Computed values

At the HSE06 level, cadmium replacing silicon (next to 3 Co and 6 Ti) in CoTiSi in P6̄2m (site fraction 1/9) shows a substitution energy E_sub of 4.16 eV. At the r²SCAN level, HgCd₂Se₂Te in Imm2 shows an electron band mass of 0.04 m_e. At the PBEsol level, a neutral gold self-interstitial in Au₃Yb₅ in I4/mcm (32 atoms per supercell) shows a DOS near EF (about ±0.4 eV) of 6.124 states/eV per atom. At the HSE06 level, a neutral vacancy on the antimony sublattice in tetragonal Na₃SbS₄ (32 atoms per supercell) shows a computed largest eigenvalue gap in the neighborhood of the Fermi level of 1.344 eV, a computed energy separation between the highest filled and lowest empty states of 1.344 eV, a net magnetic moment of the simulation cell (spin only) of 3 Bohr magnetons and a maximum local spin moment of 0.506 Bohr magnetons. According to r²SCAN+SOC, the (100) surface of InPd₄Pt₂ in C2/m (thickness t = 8.6 Å) (remark: doubtful: it includes the strain energy of another functional's geometry) has a specific surface energy of 1.93 J/m2. According to r²SCAN, a (0001) thin film of TiGe₂ (≈11 Å thick, Ti → Hf substitution at the outermost Ti sites) has a work function φ of 3.72 eV. At the r²SCAN level, the (100) surface of Ga₃ZnY in I4mm (thickness t = 12.5 Å) shows a mean distance to the closest neighbouring atom of 2.612 Å, a film thickness (nucleus to nucleus) of 10.87 Å and a minimum distance between any two atoms of 2.373 Å. According to PBEsol, a neutral vacancy on the gallium sublattice (5-fold site) in Ga₃ZnLa in P1̄ (30 atoms per supercell) has a DOS near EF (about ±0.4 eV) of 0.370 states/eV per atom. According to HSE06+D3, a 2D sheet of TiZrHf₂Se₈ in P2 (1-layer slab) has a mean distance to the closest neighbouring atom of 2.608 Å, a distance between the outermost atomic planes of 3.157 Å, a cell length a of 6.415 Å and a cell parameter along the b axis of 7.411 Å. At the PBEsol level, MoW₆ in Fmmm shows a K0 of 317 GPa. According to HSE06+D3(BJ), cobalt replacing nickel in O1-NiO₂ (site fraction 1/9) (remark: doubtful: it includes the strain energy of another functional's geometry) has a substitution energy E_sub of -0.65 eV. At the r²SCAN+D3(BJ) level, TiHfTe₄ in P2/m shows an average spacing between neighboring layers of 6.638 Å. According to rMS-RPBEl, Ga₃AlCu₄Zr₄ in P4̄3m has a DOS near EF (about ±0.4 eV) of 0.229 states/eV per atom. At the HSE06 level, AlTiRh₃Ir₃ in Fmmm shows a volume per atom of 13.8 A^3/atom. At the TASK level, a 2D sheet of TiZrHf₂S₈ in Pm (1-layer slab) shows an ionisation energy of 6.70 eV. According to HSE06, a neutral vacancy on the titanium sublattice in AlCoTi in Cmcm (36-atom supercell, elemental reference states) (remark: doubtful: it includes the strain energy of another functional's geometry) has a formation enthalpy of 2.93 eV. At the r²SCAN level, Nb₅Ge in Cmmm shows a cell length a of 4.430 Å, a cell parameter along the b axis of 13.61 Å, a unit cell dimension c of 3.473 Å, a mass density of 8.522 g/cm³, a mean distance to the closest neighbouring atom of 2.801 Å and an average bond length from Nb to its 8 closest atoms of 2.836 Å. At the r²SCAN+D3(BJ)-ATM level, the (110) surface of Al₂Ag₅ in I4/mmm (thickness t = 10.8 Å) shows a work function φ of 4.44 eV. According to MACE-MPA-0 (machine-learned potential), aluminum replacing mercury in HgCd₃S₃Se in R3m (site fraction 1/4) has a substitution energy E_sub of -1.55 eV. At the OFR2 level, a neutral molybdenum antisite on the vanadium site in Ga₂Mo₃VC₂ in P3m1 (32-atom supercell, elemental reference states) (remark: doubtful: it includes the strain energy of another functional's geometry) shows a formation enthalpy of 0.86 eV. At the HSE06 level, the (101̄0) surface of ZnHf₂C in P6₃/mmc (thickness t = 14.0 Å) shows a computed energy gap of 0.00 eV. According to HISS, the (100) surface of NaAg2AsO4 in I-42m (12.3 Å film) (remark: doubtful: it includes the strain energy of another functional's geometry) has a specific surface energy of 0.69 J/m2. At the SCAN+rVV10 level, a neutral ruthenium antisite on the bromine site in RuK₂Br₆ in Fm3̄m (36 atoms per supercell) (remark: doubtful: the cell, or its vacuum, may be too small for this result) shows an electron spin polarization in an energy window around EF of -40.11 % and a net magnetic moment of the simulation cell (spin only) of 4.11 Bohr magnetons. According to r²SCAN, the (001) surface of Hf5C4N in I4/m (4.6 Å film) has a computed energy gap of 0.00 eV. At the HSEsol level, the (100) surface of Ge₅Si in C2/m (11.9 Å layer with hydrogen surface passivation) shows an ionisation energy of 4.67 eV. According to HSE06, cobalt replacing vanadium in C15 V₂Ta (site fraction 1/16) has a DOS near EF (about ±0.4 eV) of 0.590 states/eV per atom. According to PBEsol+DMFT, sulfur replacing oxygen (5-fold site) in FeLaO₃ in Imma (with 16.7% sulfur) has a largest persistent d-electron local moment in the paramagnet of 4.657 Bohr magnetons and a maximum instantaneous local moment of a d shell of 4.688 Bohr magnetons. According to PBEsol, the (110) surface of AuZr₂B₂ in Cmmm (thickness t = 12.2 Å) has a work function φ of 3.46 eV. At the PBEsol level, a neutral vacancy on the fluorine sublattice (site 1 of 3) in Mo₂BaF₈ in Immm (33-atom supercell, elemental reference states) (remark: not the ground state) shows a formation enthalpy of 5.29 eV. According to HISS+SOC, the (100) surface of ZnLaSi in I4̄m2 (thickness t = 4.2 Å) has a conduction band minimum below the vacuum level of 2.69 eV. According to WC, the (101̄0) surface of Sn₂CaTe₃ in P3̄m1 (thickness t = 11.6 Å) has an ionisation energy of 4.80 eV. At the r²SCAN level, Ga₄Ca₃Si₂ in C2/m shows a DOS near EF (about ±0.2 eV) of 0.266 states/eV per atom.